Computed values

Rb$_{2}$Mn$_{2}$HCl$_{5}$ (P4/mmm)
functional: r²SCAN+U
magnetic moment: 0.00 μB/atom

CaMg$_{2}$P$_{2}$ (P$\bar{3}$m1)
functional: HSE06 hybrid DFT
magnetic moment: 0.00 μB/atom

RbCuC$_{2}$ (P4/mmm)
functional: HSE06 hybrid DFT
magnetic moment: 0.00 μB/atom

Na$_{3}$Sr$_{9}$P$_{7}$ (P$\bar{6}$)
functional: r2SCAN meta-GGA
magnetic moment: 0.00 μB/atom

NbOsSi (Pnma)
functional: DFT (PBE)
magnetic moment: 0.00 μB/atom

Be$_{7}$B$_{2}$C$_{3}$ (R3m)
functional: DFT (PBE)
magnetic moment: 0.00 μB/atom

Zr$_{2}$SiO$_{6}$ (C2/c)
functional: r2SCAN meta-GGA
magnetic moment: 0.00 μB/atom

Mg$_{3}$Pd (Cmcm)
functional: r2SCAN meta-GGA
magnetic moment: 0.00 μB/atom

AgTlCs2Br6 (No. 225)
functional: r²SCAN+rVV10
magnetic moment: 0.00 μB/atom

Ca5ZnPb3 (P63/mcm)
functional: r2SCAN meta-GGA
magnetic moment: 0.00 μB/atom

Y3Pt7Be2 (R-3m)
functional: DFT (PBE)
magnetic moment: 0.00 μB/atom

AgAuI$_{2}$ (I$\bar{4}$2d)
functional: r²SCAN+rVV10
magnetic moment: 0.00 μB/atom

CoCrO(PO4) (Imma)
functional: r²SCAN+U
magnetic moment: 0.00 μB/atom

Pt3Ga (I4/mcm)
functional: DFT (PBE)
magnetic moment: 0.00 μB/atom

IrTeCl (C2/m)
functional: r²SCAN+D4
magnetic moment: 0.00 μB/atom

AgCrSi$_{2}$O$_{6}$ (C2/c)
functional: r2SCAN meta-GGA
remark: the magnetic order is undecided
magnetic moment: 0.30 μB/atom

Cs$_{2}$AgHgF$_{6}$ (P4$_{2}$/mnm)
functional: r2SCAN meta-GGA
magnetic moment: 0.00 μB/atom

titanium(III) oxyfluoride (Pmmn)
functional: r2SCAN meta-GGA
remark: the magnetic order is undecided
magnetic moment: 0.00 μB/atom

Na$_{2}$CdSe$_{2}$ (Pnma)
functional: r²SCAN+rVV10
magnetic moment: 0.00 μB/atom

Ca$_{3}$BiO$_{3}$I$_{3}$ (P2$_{1}$/m)
functional: r²SCAN+rVV10
magnetic moment: 0.00 μB/atom

Ni8Zn (I4/mmm)
functional: r2SCAN meta-GGA
magnetic moment: 0.52 μB/atom

CoFe$_{3}$Al$_{2}$O$_{8}$ (Imm2)
functional: r²SCAN+U
magnetic moment: 0.21 μB/atom

Sr$_{2}$FeO$_{3}$ (Immm)
functional: r²SCAN+U
magnetic moment: 0.00 μB/atom

rock-salt yttrium monoselenide
functional: r²SCAN+rVV10
magnetic moment: 0.00 μB/atom

PdO2 (P42/mnm)
functional: HSE06 hybrid DFT
magnetic moment: 0.00 μB/atom

HfZrTi$_{4}$ (P6/mmm)
functional: r2SCAN meta-GGA
magnetic moment: 0.00 μB/atom

GaSCl (Pca21)
functional: DFT (PBE)
magnetic moment: 0.00 μB/atom

SrSb2O4 (C2/c)
functional: r²SCAN+rVV10
magnetic moment: 0.00 μB/atom

Na$_{3}$AuSe$_{2}$ (R$\bar{3}$c)
functional: r²SCAN+rVV10
magnetic moment: 0.00 μB/atom

Ti$_{4}$MoAl$_{5}$ (P4/mmm)
functional: r2SCAN meta-GGA
magnetic moment: 0.00 μB/atom

GdPdTe (F$\bar{4}$3m)
functional: DFT (PBE)
magnetic moment: 0.00 μB/atom

CuBO$_{2}$ (R$\bar{3}$m)
functional: r²SCAN+rVV10
magnetic moment: 0.00 μB/atom